a collision-limit estimate on ωB97M-V//PBE0-D3(BJ) run on the gas-phase reaction Pd(iPr-amd)2 → Pd(iPr-amd) + iPr-amd, iPr-amd: N,N'-diisopropylacetamidinato (remark: not checked against measurements) finished: log10 of an upper bound on the high-pressure rate constant in s⁻¹ at 200 °C = -11.3, log10 of an upper bound on the high-pressure rate constant in s⁻¹ at 300 °C = -5.4, log10 of an upper bound on the high-pressure rate constant in s⁻¹ at 400 °C = -1.3
a collision-limit estimate on ωB97M-V//PBE0-D3(BJ) run on gas-phase reaction Ge(SiH3)Cl3 → Ge(SiH3)Cl2 + Cl (remark: not checked against measurements) finished: log10 of an upper bound on the high-pressure rate constant in s⁻¹ at 200 °C = -23.8, log10 of an upper bound on the high-pressure rate constant in s⁻¹ at 300 °C = -16.6, log10 of an upper bound on the high-pressure rate constant in s⁻¹ at 400 °C = -11.5
a collision-limit estimate on ωB97M-V//PBE0-D3(BJ) run on the gas-phase reaction WCl4(OiPr)2 → WCl3(OiPr)2 + Cl (remark: not checked against measurements; the functionals disagree widely) finished: log10 of an upper bound on the high-pressure rate constant in s⁻¹ at 200 °C = -7.8, log10 of an upper bound on the high-pressure rate constant in s⁻¹ at 300 °C = -3.3, log10 of an upper bound on the high-pressure rate constant in s⁻¹ at 400 °C = -0.2
a collision-limit estimate on CCSD(T)//PBE0-D3(BJ) run on gas-phase reaction Hf(SiCl3)Cl3 → HfCl3 + SiCl3 (remark: not checked against measurements) finished: log10 of an upper bound on the high-pressure rate constant in s⁻¹ at 200 °C = -10.2, log10 of an upper bound on the high-pressure rate constant in s⁻¹ at 300 °C = -5.0, log10 of an upper bound on the high-pressure rate constant in s⁻¹ at 400 °C = -1.3
a collision-limit estimate on r2SCAN-D4//PBE0-D3(BJ) run on the gas-phase reaction La(OH)3 → La(OH)2 + OH (remark: not checked against measurements) finished: log10 of an upper bound on the high-pressure rate constant in s⁻¹ at 200 °C = -37.0, log10 of an upper bound on the high-pressure rate constant in s⁻¹ at 300 °C = -27.5, log10 of an upper bound on the high-pressure rate constant in s⁻¹ at 400 °C = -20.9
a collision-limit estimate on r2SCAN-D4//PBE0-D3(BJ) run on gas-phase reaction Zn(iPrCp)2 → Zn(iPrCp) + iPrCp (remark: not checked against measurements) finished: log10 of an upper bound on the high-pressure rate constant in s⁻¹ at 200 °C = -4.3, log10 of an upper bound on the high-pressure rate constant in s⁻¹ at 300 °C = 0.2, log10 of an upper bound on the high-pressure rate constant in s⁻¹ at 400 °C = 3.5
a collision-limit estimate on ωB97M(2)//PBE0-D3(BJ) run on gas-phase reaction ZrCl4(NH2Me) → ZrCl4 + MeNH2 (remark: not checked against measurements) finished: log10 of an upper bound on the high-pressure rate constant in s⁻¹ at 200 °C = 5.9, log10 of an upper bound on the high-pressure rate constant in s⁻¹ at 300 °C = 7.9, log10 of an upper bound on the high-pressure rate constant in s⁻¹ at 400 °C = 9.4
a collision-limit estimate on r2SCAN-D4//PBE0-D3(BJ) run on gas-phase reaction AuMe(py) → AuMe + pyridine, py: pyridine (remark: not checked against measurements) finished: log10 of an upper bound on the high-pressure rate constant in s⁻¹ at 200 °C = 2.4, log10 of an upper bound on the high-pressure rate constant in s⁻¹ at 300 °C = 5.0, log10 of an upper bound on the high-pressure rate constant in s⁻¹ at 400 °C = 6.9
a collision-limit estimate on r2SCAN-D4//PBE0-D3(BJ) run on gas-phase reaction Li(OtBu) → Li + OtBu (remark: not checked against measurements) finished: log10 of an upper bound on the high-pressure rate constant in s⁻¹ at 200 °C = -22.7, log10 of an upper bound on the high-pressure rate constant in s⁻¹ at 300 °C = -15.8, log10 of an upper bound on the high-pressure rate constant in s⁻¹ at 400 °C = -11.0
a collision-limit estimate on ωB97M(2)//PBE0-D3(BJ) run on gas-phase reaction AlEt3(NH2Me) → AlEt3 + MeNH2 (remark: not checked against measurements) finished: log10 of an upper bound on the high-pressure rate constant in s⁻¹ at 200 °C = 6.1, log10 of an upper bound on the high-pressure rate constant in s⁻¹ at 300 °C = 8.3, log10 of an upper bound on the high-pressure rate constant in s⁻¹ at 400 °C = 9.7
a collision-limit estimate on PBE0-D3(BJ) run on gas-phase reaction BH2(OiPr) → BH(OiPr) + H (remark: not checked against measurements) finished: log10 of an upper bound on the high-pressure rate constant in s⁻¹ at 200 °C = -29.1, log10 of an upper bound on the high-pressure rate constant in s⁻¹ at 300 °C = -21.1, log10 of an upper bound on the high-pressure rate constant in s⁻¹ at 400 °C = -15.4
a collision-limit estimate on r2SCAN-D4//PBE0-D3(BJ) run on gas-phase reaction Mg(acac)2(NMe3) → Mg(acac)2 + NMe3, acac: acetylacetonato (remark: not checked against measurements) finished: log10 of an upper bound on the high-pressure rate constant in s⁻¹ at 200 °C = 11.0, log10 of an upper bound on the high-pressure rate constant in s⁻¹ at 300 °C = 12.3
a collision-limit estimate on ωB97M(2)//PBE0-D3(BJ) run on gas-phase reaction ZnCl2(OMe2) → ZnCl2 + Me2O (remark: not checked against measurements) finished: log10 of an upper bound on the high-pressure rate constant in s⁻¹ at 200 °C = 9.0, log10 of an upper bound on the high-pressure rate constant in s⁻¹ at 300 °C = 10.4, log10 of an upper bound on the high-pressure rate constant in s⁻¹ at 400 °C = 11.3
a collision-limit estimate on ωB97M(2)//PBE0-D3(BJ) run on gas-phase reaction PdBr2 → PdBr + Br (remark: not checked against measurements; a ground state's spin is unsure) finished: log10 of an upper bound on the high-pressure rate constant in s⁻¹ at 200 °C = -4.4, log10 of an upper bound on the high-pressure rate constant in s⁻¹ at 300 °C = -0.9, log10 of an upper bound on the high-pressure rate constant in s⁻¹ at 400 °C = 1.6
a collision-limit estimate on r2SCAN-D4//PBE0-D3(BJ) run on the gas-phase reaction [In(OMe)3]2 → 2 In(OMe)3 (remark: not checked against measurements) finished: log10 of an upper bound on the high-pressure rate constant in s⁻¹ at 200 °C = -5.1, log10 of an upper bound on the high-pressure rate constant in s⁻¹ at 300 °C = -0.9, log10 of an upper bound on the high-pressure rate constant in s⁻¹ at 400 °C = 2.0
a collision-limit estimate on PBE0-D3(BJ) run on gas-phase reaction [Al(OSiMe3)3]2 → 2 Al(OSiMe3)3 (remark: not checked against measurements) finished: log10 of an upper bound on the high-pressure rate constant in s⁻¹ at 200 °C = -11.8, log10 of an upper bound on the high-pressure rate constant in s⁻¹ at 300 °C = -5.9, log10 of an upper bound on the high-pressure rate constant in s⁻¹ at 400 °C = -1.8
a collision-limit estimate on CCSD(T)//PBE0-D3(BJ) run on gas-phase reaction AlCl3 → AlCl2 + Cl (remark: not checked against measurements) finished: log10 of an upper bound on the high-pressure rate constant in s⁻¹ at 200 °C = -35.6, log10 of an upper bound on the high-pressure rate constant in s⁻¹ at 300 °C = -26.4, log10 of an upper bound on the high-pressure rate constant in s⁻¹ at 400 °C = -19.9
a collision-limit estimate on CCSD(T)//PBE0-D3(BJ) run on the gas-phase reaction Zr(NMe2)4 → Zr(NMe2)3 + NMe2 (remark: not checked against measurements) finished: log10 of an upper bound on the high-pressure rate constant in s⁻¹ at 200 °C = -21.4, log10 of an upper bound on the high-pressure rate constant in s⁻¹ at 300 °C = -14.2, log10 of an upper bound on the high-pressure rate constant in s⁻¹ at 400 °C = -9.2
a collision-limit estimate on ωB97M(2)//PBE0-D3(BJ) run on gas-phase reaction TaCl(OH)4 → TaCl(OH)3 + OH (remark: not checked against measurements) finished: log10 of an upper bound on the high-pressure rate constant in s⁻¹ at 200 °C = -32.5, log10 of an upper bound on the high-pressure rate constant in s⁻¹ at 300 °C = -23.4, log10 of an upper bound on the high-pressure rate constant in s⁻¹ at 400 °C = -17.1
a collision-limit estimate on ωB97M-V//PBE0-D3(BJ) run on the gas-phase reaction SbCl3(py) → SbCl3 + pyridine, py: pyridine (remark: not checked against measurements) finished: log10 of an upper bound on the high-pressure rate constant in s⁻¹ at 200 °C = 12.6
a collision-limit estimate on CCSD(T)//PBE0-D3(BJ) run on gas-phase reaction TiF2(OH)2 → TiF2(OH) + OH (remark: not checked against measurements) finished: log10 of an upper bound on the high-pressure rate constant in s⁻¹ at 200 °C = -31.1, log10 of an upper bound on the high-pressure rate constant in s⁻¹ at 300 °C = -22.7, log10 of an upper bound on the high-pressure rate constant in s⁻¹ at 400 °C = -16.8
a collision-limit estimate on r2SCAN-D4//PBE0-D3(BJ) run on gas-phase reaction Sn(nacnac)2 → Sn(nacnac) + nacnac, nacnac: N,N'-dimethyl-2,4-pentanediiminato (remark: not checked against measurements) finished: log10 of an upper bound on the high-pressure rate constant in s⁻¹ at 200 °C = -8.5, log10 of an upper bound on the high-pressure rate constant in s⁻¹ at 300 °C = -3.2, log10 of an upper bound on the high-pressure rate constant in s⁻¹ at 400 °C = 0.5
a collision-limit estimate on ωB97M-V//PBE0-D3(BJ) run on gas-phase reaction [AlMe2(NEtMe)]2 → 2 AlMe2(NEtMe) (remark: not checked against measurements) finished: log10 of an upper bound on the high-pressure rate constant in s⁻¹ at 200 °C = -3.8, log10 of an upper bound on the high-pressure rate constant in s⁻¹ at 300 °C = 0.5, log10 of an upper bound on the high-pressure rate constant in s⁻¹ at 400 °C = 3.4
a collision-limit estimate on PBE0-D3(BJ) run on gas-phase reaction La(OSiMe3)3 → La(OSiMe3)2 + OSiMe3 (remark: not checked against measurements) finished: log10 of an upper bound on the high-pressure rate constant in s⁻¹ at 200 °C = -36.5, log10 of an upper bound on the high-pressure rate constant in s⁻¹ at 300 °C = -26.6, log10 of an upper bound on the high-pressure rate constant in s⁻¹ at 400 °C = -19.6
a collision-limit estimate on PBE0-D3(BJ) run on the gas-phase reaction [Mg(NHtBu)2]2 → 2 Mg(NHtBu)2 (remark: not checked against measurements) finished: log10 of an upper bound on the high-pressure rate constant in s⁻¹ at 200 °C = -7.7, log10 of an upper bound on the high-pressure rate constant in s⁻¹ at 300 °C = -2.6, log10 of an upper bound on the high-pressure rate constant in s⁻¹ at 400 °C = 1.0
a collision-limit estimate on ωB97M(2)//PBE0-D3(BJ) run on gas-phase reaction Si(NMe2)3(OH) → Si(NMe2)3 + OH (remark: not checked against measurements) finished: log10 of an upper bound on the high-pressure rate constant in s⁻¹ at 200 °C = -43.2, log10 of an upper bound on the high-pressure rate constant in s⁻¹ at 300 °C = -32.4, log10 of an upper bound on the high-pressure rate constant in s⁻¹ at 400 °C = -24.9
a collision-limit estimate on PBE0-D3(BJ) run on gas-phase reaction MgCl(OSiMe3) → MgCl + OSiMe3 (remark: not checked against measurements) finished: log10 of an upper bound on the high-pressure rate constant in s⁻¹ at 200 °C = -31.2, log10 of an upper bound on the high-pressure rate constant in s⁻¹ at 300 °C = -22.5, log10 of an upper bound on the high-pressure rate constant in s⁻¹ at 400 °C = -16.4
a collision-limit estimate on r2SCAN-D4//PBE0-D3(BJ) run on the gas-phase reaction MgCp(SH) → MgCp + SH (remark: not checked against measurements) finished: log10 of an upper bound on the high-pressure rate constant in s⁻¹ at 200 °C = -22.1, log10 of an upper bound on the high-pressure rate constant in s⁻¹ at 300 °C = -15.4, log10 of an upper bound on the high-pressure rate constant in s⁻¹ at 400 °C = -10.7
a collision-limit estimate on PBE0-D3(BJ) run on gas-phase reaction ReO3(NH2) → ReO3 + NH2 (remark: not checked against measurements) finished: log10 of an upper bound on the high-pressure rate constant in s⁻¹ at 200 °C = -24.4, log10 of an upper bound on the high-pressure rate constant in s⁻¹ at 300 °C = -17.0, log10 of an upper bound on the high-pressure rate constant in s⁻¹ at 400 °C = -11.9
a collision-limit estimate on ωB97M-V//PBE0-D3(BJ) run on the gas-phase reaction InMe2(OiPr) → InMe(OiPr) + Me (remark: not checked against measurements) finished: log10 of an upper bound on the high-pressure rate constant in s⁻¹ at 200 °C = -11.4, log10 of an upper bound on the high-pressure rate constant in s⁻¹ at 300 °C = -6.3, log10 of an upper bound on the high-pressure rate constant in s⁻¹ at 400 °C = -2.8
a collision-limit estimate on ωB97M-V//PBE0-D3(BJ) run on gas-phase reaction Co(CO)2(NO)(py) → Co(CO)2(NO) + pyridine, py: pyridine (remark: not checked against measurements; spin-contaminated) finished: log10 of an upper bound on the high-pressure rate constant in s⁻¹ at 200 °C = 7.5, log10 of an upper bound on the high-pressure rate constant in s⁻¹ at 300 °C = 9.5, log10 of an upper bound on the high-pressure rate constant in s⁻¹ at 400 °C = 10.9
a collision-limit estimate on r2SCAN-D4//PBE0-D3(BJ) run on gas-phase reaction Zr(NMe2)(OiPr)3 → Zr(NMe2)(OiPr)2 + OiPr (remark: not checked against measurements) finished: log10 of an upper bound on the high-pressure rate constant in s⁻¹ at 200 °C = -30.1, log10 of an upper bound on the high-pressure rate constant in s⁻¹ at 300 °C = -21.3, log10 of an upper bound on the high-pressure rate constant in s⁻¹ at 400 °C = -15.1